rhombohedral AuCdCu2Sc4 (R-3m) by optB88-vdW => theoretical VBM–CBM gap 0.0 eV
rhombohedral Cu6Mg4PdPt (R-3m), 2/2 SL by DFT-r2SCAN => theoretical VBM–CBM gap 0.0 eV
alpha-IrV by DFT-PBEsol => theoretical VBM–CBM gap 0.0 eV
tetragonal AgCdCuSe4Sn (I-4) by DFT-r2SCAN => theoretical VBM–CBM gap 0.0 eV
cubic PtSi2 (Fm-3m) by DFT-HSE06 => theoretical VBM–CBM gap 0.0 eV
orthorhombic GeS by r2SCAN+rVV10 => theoretical VBM–CBM gap 1.3 eV; vs experiment: band gap = 1.7 eV (orthorhombic distorted rocksalt)
orthorhombic CoCuF4 (Cmmm), 1/1 SL by vdW-DF-cx => theoretical VBM–CBM gap 0.0 eV
cubic AgLi2Y (F-43m) by DFT-HSE06 => theoretical VBM–CBM gap 0.0 eV
tetragonal Mg2P2Sr (I4/mmm) by B1WC => theoretical VBM–CBM gap 1.4 eV
tetragonal CdKO2Rb (I4mm) by DFT-HSE06 => theoretical VBM–CBM gap 3.0 eV
TiMgGa (P63/mmc) by HSEsol => theoretical VBM–CBM gap 0.0 eV
Au6CuPdIn2 (P3m1), 1 + 1 superlattice by HSE12s => theoretical VBM–CBM gap 0.0 eV
HfTiZr2S2Se6 (Pm), 1 + 1 superlattice by HSE06+D3(BJ) => theoretical VBM–CBM gap 0.9 eV
tetragonal AsPSiZn (P-4), 2/2 SL by DFT (LDA) => theoretical VBM–CBM gap 1.1 eV
Hf3Zr3PtPd (R3), 1 + 1 superlattice by HSE12s => theoretical VBM–CBM gap 0.0 eV
orthorhombic In2RhY (Cmcm) by PBEsol+DMFT => theoretical VBM–CBM gap 0.0 eV